Simulation summary

crystal	space group	case	theory	remark	result
amorphous indium-zinc oxide (1:2 In:Zn)	-	O atom (neighbours In at 2.09 Å (which has 5 O), In at 2.13 Å (6 O), In at 2.27 Å (6 O), Zn at 2.30 Å (5 O)), pristine structure from quench run 2, 1 eV line broadening, absolute energy scale set by the measured peak of ZnO	r2SCAN with half a core hole	such values missed their lab check; a learned potential made the glass	leading-edge position of the O K-edge XAS at σ_abs = 0.25 Mb 531.37 eV; centre of gravity of the oxygen K-edge X-ray absorption spectrum over 528–548 eV 538.17 eV; O K-edge XANES peak energy (peak 1 of 3) 533.7 eV; energy position of oxygen K-edge XANES peak 2 of 3 537.3 eV; O K-edge XANES peak position (peak 3 of 3) 539.6 eV
neutral Ge–O bond hydrolysis in Ge(OH)3–OGe(OH)3 (GeO2 cluster model) in water	-	alternative associative route rather than the lowest found, in neat water with 6 additional explicit waters	ωB97M-V/SMD//B3LYP-D4	this method missed its lab check	Gibbs free energy barrier at 25 °C (largest rise from the reactants or any preceding minimum) 40.4 kJ/mol
near-interface trivalent silicon (two Si back bonds, one O back bond), HfO2 on Si(001)	-	0.4 Å into the Si from interface 1, the upper (001) face of Si against HfO2, total charge 0, reaction: Si• + H2S → Si-SH + H	r2SCAN+rVV10	one path at one site in one model; the bonds that change differ from those named; the released atom ends up bonded, not free; not checked against measurements	ETS relative to neutral DB + H2S(g) 0.06 eV; energy of the final state with respect to the neutral dangling bond plus free H2S -0.31 eV
interstitial H near the interface of pseudomorphic In0.5Ga0.5P on GaAs(001)	-	5.3 Å into the In0.5Ga0.5P from interface 1, bonded to 1 P at charge +1, bonded to 1 Ga at charge -1	hybrid DFT (HSE06)	one site in one model; its depth differs with its charge; this method missed its lab check	energy of the +1/-1 transition level relative to the valence-band edge of GaAs 0.86 eV; E_CBM(GaAs) − ε(+1/-1) 0.39 eV; energy of the +1/-1 transition level relative to the valence-band edge of In0.5Ga0.5P 1.21 eV; E_CBM(In0.5Ga0.5P) − ε(+1/-1) 0.55 eV
a-In–Ga–Zn–O with cation ratio In:Ga:Zn = 2:1:3	-	In atom (bonded to 6 O at 2.10 to 2.58 Å), melt-quench model no. 6, without defects	LAK on r2SCAN geometries	such values missed their lab check, which had only other elements; a learned potential made the glass	nuclear quadrupole interaction constant C_Q(¹¹⁵In) 181 MHz
monoclinic ZrO2	P21/c	Tc on Zr's site, charge -3, spin 1, about C1 symmetry, nucleus: Zr with 7 O at 2.13 to 2.30 Å and 1 Tc at 2.71 Å, 2.71 Å from the atom with the most spin	DD-PBE0 on HSE06 geometries	this charge is never the stable one; the ground state is unsure	net spin within the atom's Voronoi cell -0.084 electrons
shorted metal-ferroelectric-metal structure of Pca2_1 HfO2(001) with Ta-terminated TaN(111) as top and bottom electrodes	-	8 cation layers thick, TaN (NaCl structure) strained to the film's in-plane lattice, single-domain state, abrupt interfaces, polarization zero at cubic fluorite	LDA on r2SCAN+rVV10 geometries	the same calculation in r2SCAN+rVV10 missed its lab check; an electrode reconstructed; includes any change in the interface's bonding	n-type SBH difference between polarization states (away from minus toward the electrode) -0.79 eV
gas-phase protolytic ligand exchange between GaF3 and HN(CH3)2 forming Ga(N(CH3)2)F2 and HF	-	-	ωB97M-V//ωB97X-D3(BJ)	-	molar reaction enthalpy ΔrH at T = 298 K 21.1 kJ/mol; Gibbs free energy of the products relative to the reactants at 100 °C and 1 bar 27.4 kJ/mol; Gibbs free energy of the products relative to the reactants at 200 °C and 1 bar 29.3 kJ/mol; Gibbs free energy of the products relative to the reactants at 300 °C and 1 bar 31.0 kJ/mol; Gibbs free energy of the products relative to the reactants at 400 °C and 1 bar 32.7 kJ/mol
single titanium atom on the (110) face of vanadium	-	-	DFT (PBEsol)	the same calculation in r2SCAN+rVV10 missed its lab check on barriers	hopping diffusion barrier E_hop along the lowest-barrier direction 0.105 eV; second-lowest directional hopping barrier for surface diffusion 0.143 eV
Pbcn-phase Hf0.5Zr0.5O2 with Ca and Ta substituting 3.12% and 6.25% of the cations, respectively	-	zero external stress, random alloy modelled by one Zr15Hf14Ta2CaO64 SQS	r2SCAN+rVV10	-	mean atomic charge of Ta from Bader analysis 3.05 e; mean atomic charge of Hf from Bader analysis 2.74 e; mean atomic charge of Zr from Bader analysis 2.70 e; mean atomic charge of Ca from Bader analysis 1.59 e; mean atomic charge of O from Bader analysis -1.35 e
a-Si3N4 with NH2 and NH surface densities of 4.3 and 4.3 nm⁻²	-	band of the rock of NH2 bonded to Si (3 modes per cell) at the reacting site before the step N-H* + Hf(NMe2)4 → N-Hf(NMe2)3* + HNMe2, lateral cell size 1.2 nm²	DFT (PBEsol)	not checked against measurements; one small patch, and a learned potential made the glass	IIR per cell (E ⊥ surface) 8.2 km/mol
InGaZnO4	P2/m, no. 10	complex of an In vacancy and substitutional Mg on the Zn site (V_In–Mg_Zn), ordered cation arrangement, at the In site with 6 O nearest neighbours, mean distance 2.19 Å, net magnetization 2 μB in charge state -1 and 1 μB in charge state -2	DD-r2SCAN	the same atoms are lower as another defect; such barriers missed their lab check, and real ones can be far lower	Marcus barrier for electron capture in charge state -1 0.14 eV; Eb (Marcus), hole capture, q = -2 0.12 eV
cubic In2O3	-	substitutional Te on the O site (Te_O), total magnetization (μB): 1 for q = +5, 0 for q = +4	DFT (r2SCAN)	one charge is never the lowest (negative U); it has rearranged away from the named sites; an unsure charge correction; one charge would lose its carrier to a band; from an extrapolated curve; such barriers missed their lab check, and real ones can be far lower	Eb,n (classical, CC diagram, q = +5 before capture) 0.24 eV
amorphous In-Ga oxide (In:Ga = 3:1)	-	O atom (bonded to 3 In and 1 Ga; 3.14 Å from the defect) at interstitial H (charge -1; as a hydroxyl; nearest metals In at 2.3 Å, In at 2.4 Å, In at 2.7 Å, In at 2.9 Å and In at 2.9 Å)	LAK on r2SCAN geometries	such values missed their lab check; a learned potential made the glass; metals trap two of the electrons, and in HSE06 such forms are almost never as stable as charge +1	¹⁷O QCC (C_Q) 2.66 MHz
clean (110) surface of rutile-phase GeO2 following HBr adsorption to a coverage of 8.4 molecules/nm²	-	lateral cell area of 1.07 nm²	r2SCAN+rVV10	a rebuilt layer, which a real surface needn't reach; sensitive to the slab's thickness	E_VBM − E_vac for the upper half of the slab -7.07 eV; LUMO level of the upper half of the slab relative to vacuum -3.92 eV
beta-Ga2O3	C2/m	Be on Ga's site next to Hf on Ga's site, charge +1, spin 1/2, on the Ga site with 4 O at a mean 1.84 Å and the Ga site with 6 O at a mean 2.00 Å, about C1 symmetry, nucleus: Ga with 6 O at 1.92 to 2.11 Å, 2.11 Å from the atom with the most spin	hybrid DFT (HSE06)	the isotropic part lacks core polarization	⁶⁹Ga A-tensor eigenvalue of least magnitude -44.8 MHz; ⁶⁹Ga A-tensor eigenvalue of intermediate magnitude -45.2 MHz; largest-magnitude principal value of the ⁶⁹Ga hyperfine tensor -47.4 MHz
amorphous HfO2 with 6.7 OH per nm², then modified (added HF: 0.8 per nm²)	-	recoil ejection of F from the surface, kick along the outward normal to the F atom, which has 1 F-Hf bond to the surface and lies 0.48 Å below the highest atom, 1.19 nm² cell at 0 K, one trajectory after a recoil of 8.904 eV	r2SCAN molecular dynamics	the fragment may still share charge with the slab where its flight was stopped; a learned potential made the glass	net upward shift of the fluorine atom 48.78 fs into the trajectory 3.56 angstrom; net upward shift of the fluorine atom 57.78 fs into the trajectory 4.07 angstrom
reactant complex of the gas-phase protolysis Pt(MeCp)(CH3)(OH)2 + H2O → Pt(MeCp)(OH)3 + CH4	-	singlet state	r2SCAN-D4//ωB97X-D3(BJ)	not checked against measurements	enthalpy at 298 K with respect to the infinitely separated reactants -45.2 kJ/mol
(CH3)2NNH2* → N(CH3)2* + NH2* step on acac-precovered Ru(0001) (2.5 acac nm⁻²)	-	1.59 nm² cell, acac: acetylacetonate	r2SCAN+rVV10//rev-vdW-DF2	the same calculation in rev-vdW-DF2 missed its lab check on clean surfaces' barriers; any barrier to entering the layer is left out	transition-state energy relative to the gas-phase reactant -0.69 eV
wurtzite AlN	-	substitutional Na on the Al site (Na_Al), charge 0, spin 1, about Cs symmetry, nucleus: Na with 4 N at 2.15 to 2.21 Å, part of the defect, 2.21 Å from the atom with the most spin	hybrid DFT (HSE06)	the isotropic part lacks core polarization	isotropic hyperfine constant A_iso of ²³Na -6.70 MHz; axial component (A∥ − A_iso)/2 of the sodium-23 hyperfine tensor -6.37 MHz
adsorbate-free Pt(111) surface	-	ordered monolayer of the phosphonic acid C11H23O3P (R-PO(OH)2 → RPO3H* + ½ H2, R = undec-10-enyl), 3.75 molecules/nm², 1 per cell	BEEF-vdW on rev-vdW-DF2 geometries	not checked against measurements	grafting energy per molecule from the vapour onto the ungrafted surface (favourable when negative) -0.93 eV; bare-substrate work function 5.92 eV
Co in fcc Rh (at the Σ3 (112)[1-10] STGB)	-	substituted for Rh, areal solute concentration 1.41 atoms/nm²	PBEsol + Landauer transport	the same calculation in r2SCAN missed its lab check on pure metals' clean boundaries; what a magnetic solute adds depends strongly on the functional; may not be converged	spin-up channel area-specific resistance 0.790 fΩ m²; spin-resolved specific resistance (spin down) 0.818 fΩ m²
Si-I	-	complex of interstitial C and Au at a substitutional site (C_i–Au_Si), total magnetization (μB): 2 for q = +1, 1 for q = 0	hybrid DFT (HSE06)	the same atoms are lower as another defect; the spin is unsure; such energies were too low in their lab check	Eem for electron capture at q = +1 (vertical, if radiative) 0.89 eV; E_abs for electron photoemission to the conduction band from q = 0 (vertical) 1.11 eV; E_abs for hole photoemission to the valence band from q = +1 (vertical) 0.25 eV
zinc-blende SiGe	F-43m, no. 216	complex of a Si vacancy and substitutional P on the Si site (V_Si–P_Si), atomically ordered alloy, net magnetization 1 μB/cell (q = -2), 0 μB/cell (q = -3)	hybrid DFT (HSE06)	the same atoms are lower as another defect; such values missed their lab check	luminescence band width at 0 K for capture of a hole by the defect with charge -3 0.08 eV
amorphous In-Zn oxide (In:Zn = 1:3)	-	Zn atom (bonded to 4 O at 1.92 to 2.07 Å), defect-free, quenched sample 6	LAK on r2SCAN geometries	such values missed their lab check; a learned potential made the glass	⁶⁷Zn NQCC (C_Q) -22.8 MHz
amorphous Al2O3 surface at a coverage of 7.2 OH per nm²	-	C atom (bonded to 3 H and C; one of 4 alike) of intact adsorbed Hf(OEt)4, θ = 0.45 nm⁻²	r2SCAN ΔSCF on r2SCAN+rVV10 geometries	not checked against measurements; one small patch, and a learned potential made the glass; the surface is metastable, as it has a lower form; a bond of the surface opens	core-level C 1s binding-energy shift (relative to C bonded to 3 H and C in gaseous Hf(OEt)4) -0.66 eV; initial-state part of the C 1s shift (relative to C bonded to 3 H and C in gaseous Hf(OEt)4) -0.12 eV; final-state (screening) part of the C 1s shift (relative to C bonded to 3 H and C in gaseous Hf(OEt)4) -0.54 eV
CO adsorbed on fluorinated bixbyite Y2O3(111), with 9.3 F per nm²	-	coverage 0.52 per nm², intact	r2SCAN+rVV10	one of several forms of this termination	shortest bond from adsorbate C to surface Y 2.75 angstrom; largest adsorption-induced change in C-O bond length -0.004 angstrom
Si2N2O	Cmc2_1, no. 36	substitutional vanadium on the Si site, total magnetization (μB): 2 for q = -1, 3 for q = -2	DD-r2SCAN	such barriers missed their lab check, and real ones can be far lower	Eb,n (classical, CC diagram, q = -1 before capture) 0.00 eV; Marcus barrier for electron capture in charge state -1 0.00 eV
amorphous gallium-zinc oxide (1:2 Ga:Zn)	-	Zn atom (bonded to 4 O; 3.40 Å from the defect) at interstitial H (charge -1; as a hydroxyl; nearest metals Zn at 2.4 Å, Zn at 2.4 Å, Zn at 2.4 Å, Zn at 2.7 Å and Ga at 2.9 Å)	LAK on r2SCAN geometries	such values missed their lab check; a learned potential made the glass; it may ionize in a larger cell; metals trap two of the electrons, and in HSE06 such forms are almost never as stable as charge +1; includes a lasting rearrangement of the glass	⁶⁷Zn NQCC (C_Q) 14.5 MHz
(101) face of alpha-cristobalite SiO2 carrying 4.9 hydroxyls per square nanometre as single silanols	-	C atom (bonded to 2 H, O and C; one of 3 alike) of intact adsorbed Al(OEt)3, θ = 0.61 nm⁻²	HSE06 ΔSCF on r2SCAN+rVV10 geometries	its lab check passed, but had no case like this	BE(C 1s) relative to E_vac of the surface prior to adsorption (single-line experimental calibration) 291.72 eV
hexagonal BN	-	complex of B on the N site and substitutional Al on the B site (B_N–Al_B), at the measured lattice, charge +1, spin 1/2, about Cs symmetry, nucleus: N with 3 B at 1.40 to 1.46 Å, 2.71 Å from the atom with the most spin, mean of 2 alike	r2SCAN on HSE06 geometries	-	¹⁴N quadrupole coupling constant e²qQ/h 0.56 MHz; net spin within the atom's Voronoi cell 0.041 electrons
polar Pca2₁ phase of ZrO2 with 3.12 cat.% Ca and 3.12 cat.% W	-	zero external stress, random alloy modelled by one Zr30CaWO64 SQS	DFT (PBEsol)	not checked against measurements	unit-cell parameter a 5.260 angstrom; b lattice parameter 5.054 angstrom; cell length c 5.077 angstrom